Calculated properties

Task: estimate the HSE06 on r2SCAN geometries result for an O atom (bonded to 2 In, 1 Ga and 1 Zn; 3.30 Å from the defect) at an O vacancy holding one H (charge +1; as H on metal; the missing O was bonded to 3 Ga; nearest metals Ga at 1.8 Å, Ga at 2.0 Å, Ga at 2.2 Å, Ga at 3.1 Å and Zn at 3.1 Å) in amorphous multicomponent oxide with In, Ga and Zn cations in a mole ratio of 1:4:1 (remark: such values missed their lab check; a learned potential made the glass).
Answer: C_Q (e²qQ/h) of ¹⁷O -3.74 MHz

Q: What does LAK on r2SCAN geometries give for an O atom (bonded to 3 In; 3.63 Å from the defect) at interstitial H (charge +1; as a hydroxyl; nearest metals Zn at 2.3 Å, Zn at 2.3 Å, In at 2.6 Å, Ga at 2.8 Å and In at 3.0 Å) in amorphous In-Ga-Zn oxide (In:Ga:Zn = 2:1:1) (remark: such values missed their lab check; a learned potential made the glass)?
A: The C_Q (e²qQ/h) of ¹⁷O is 4.32 MHz.

Q: What does DFT (r2SCAN) give for an O atom (bonded to 1 In, 1 Ga and 2 Zn; 2.88 Å from the defect) at an O vacancy (charge +2; the missing O was bonded to 1 In, 1 Ga and 2 Zn; nearest metals Zn at 2.1 Å, Zn at 2.3 Å, In at 2.5 Å, Zn at 3.0 Å and Ga at 3.1 Å) in a-InGaZnO4 obtained at a quenching rate of 3 K ps⁻¹ (remark: such values missed their lab check; a learned potential made the glass; includes a lasting rearrangement of the glass; the sign means little, as η is near 1)?
A: The C_Q (e²qQ/h) of ¹⁷O is -1.91 MHz and the electric field gradient asymmetry parameter is 0.93.

Q: What does HSE06 on r2SCAN geometries give for an O atom (of a hydroxyl; neighbours Ga at 1.88 Å (which has 5 O), Ga at 1.95 Å (6 O); H at 1.004 Å; 1.0 Å from the defect) at interstitial H (charge -1; as a hydroxyl; nearest metals Ga at 2.3 Å, Ga at 2.4 Å, In at 2.6 Å, Ga at 2.8 Å and Ga at 3.0 Å) in amorphous In-Ga-O with In:Ga = 1:5 (remark: such values missed their lab check; a learned potential made the glass; metals trap two of the electrons, and in HSE06 such forms are almost never as stable as charge +1)?
A: The C_Q (e²qQ/h) of ¹⁷O is 5.61 MHz and the electric field gradient asymmetry parameter is 0.51.

Q: What does HSE06 on r2SCAN geometries give for an O atom (bonded to 3 Ga; to 1 In and 2 Ga without the defect; 2.89 Å from the defect) at an O vacancy (charge 0; the missing O was bonded to 1 In and 2 Ga; nearest metals Ga at 1.4 Å, Ga at 2.0 Å, In at 2.1 Å, Ga at 3.4 Å and Ga at 3.4 Å) in amorphous In-Ga-O with In:Ga = 1:2 (remark: such values missed their lab check; a learned potential made the glass)?
A: The C_Q (e²qQ/h) of ¹⁷O is 6.63 MHz.

Q: What does HSE06 on r2SCAN geometries give for an O atom (bonded to 1 In and 2 Zn; 3.94 Å from the defect) at an O vacancy (charge 0; the missing O was bonded to 1 In, 1 Ga and 1 Zn; nearest metals Ga at 1.5 Å, Zn at 1.6 Å, In at 2.2 Å, Zn at 3.3 Å and Zn at 3.4 Å) in amorphous multicomponent oxide with In, Ga and Zn cations in a mole ratio of 2:1:2 (remark: such values missed their lab check; a learned potential made the glass)?
A: The C_Q (e²qQ/h) of ¹⁷O is 3.99 MHz.

Q: What does LAK on r2SCAN geometries give for an O atom (bonded to 2 Ga and 1 Zn; 3.12 Å from the defect) at an O vacancy (charge +2; the missing O was bonded to 2 In, 1 Ga and 1 Zn; nearest metals Zn at 1.9 Å, In at 2.3 Å, In at 2.5 Å, Ga at 2.5 Å and Ga at 3.6 Å) in amorphous multicomponent oxide with In, Ga and Zn cations in a mole ratio of 10:1:1 (remark: such values missed their lab check; a learned potential made the glass)?
A: The C_Q (e²qQ/h) of ¹⁷O is 4.24 MHz.

Q: What does DFT (r2SCAN) give for an O atom (bonded to 1 In, 1 Ga and 1 Zn; to 1 In and 2 Ga without the defect; 1.71 Å from the defect) at interstitial H (charge +1; as a hydroxyl; nearest metals Ga at 2.4 Å, In at 2.6 Å, In at 2.9 Å, Zn at 3.0 Å and Ga at 3.1 Å) in amorphous multicomponent oxide with In, Ga and Zn cations in a mole ratio of 2:3:1 (remark: such values missed their lab check; a learned potential made the glass; includes a lasting rearrangement of the glass)?
A: The C_Q (e²qQ/h) of ¹⁷O is 3.32 MHz and the electric field gradient asymmetry parameter is 0.72.

Q: What does HSE06 on r2SCAN geometries give for an O atom (bonded to 1 In, 1 Ga and 2 Zn; to 1 In, 1 Ga and 1 Zn without the defect; 2.77 Å from the defect) at an O vacancy holding two H (charge +2; as one H on metal and a hydroxyl; the missing O was bonded to 1 In, 1 Ga and 2 Zn; nearest metals Zn at 1.7 Å, Ga at 2.0 Å, Zn at 2.1 Å, In at 3.0 Å and Ga at 3.4 Å) in amorphous multicomponent oxide with In, Ga and Zn cations in a mole ratio of 3:1:2 (remark: such values missed their lab check; a learned potential made the glass; includes a lasting rearrangement of the glass)?
A: The C_Q (e²qQ/h) of ¹⁷O is -2.52 MHz.

Q: What does LAK on r2SCAN geometries give for an O atom (neighbours Ga at 1.86 Å (which has 4 O), Zn at 1.93 Å (4 O), In at 2.08 Å (4 O); 2.6 Å from the defect) at interstitial H (charge -1; as H on metal; nearest metals Zn at 1.7 Å, In at 1.9 Å, Ga at 2.9 Å, Zn at 3.4 Å and Zn at 3.5 Å) in amorphous multicomponent oxide with In, Ga and Zn cations in a mole ratio of 1:1:2 (remark: such values missed their lab check; a learned potential made the glass; usually not the lowest form at this charge)?
A: The C_Q (e²qQ/h) of ¹⁷O is 3.55 MHz and the electric field gradient asymmetry parameter is 0.63.

Task: estimate the DFT (r2SCAN) result for an O atom (bonded to 4 Ga; 3.82 Å from the defect) at interstitial H (charge -1; as a hydroxyl; nearest metals Ga at 2.3 Å, Ga at 2.5 Å, Ga at 2.6 Å, Ga at 2.9 Å and Ga at 3.2 Å) in amorphous Ga2O3 (remark: such values missed their lab check; a learned potential made the glass; metals trap two of the electrons, and in HSE06 such forms are almost never as stable as charge +1; includes a lasting rearrangement of the glass).
Answer: C_Q (e²qQ/h) of ¹⁷O 2.70 MHz and electric field gradient asymmetry parameter 0.36

Q: What does DFT (r2SCAN) give for an O atom (bonded to 4 In; to 3 In without the defect; 3.92 Å from the defect) at an O vacancy holding one H (charge +1; as H on metal; the missing O was bonded to 4 In; nearest metals In at 1.8 Å, In at 2.6 Å, In at 2.6 Å, In at 3.6 Å and In at 3.6 Å) in amorphous In2O3 (remark: such values missed their lab check; a learned potential made the glass; includes a lasting rearrangement of the glass)?
A: The C_Q (e²qQ/h) of ¹⁷O is 1.83 MHz and the electric field gradient asymmetry parameter is 0.38.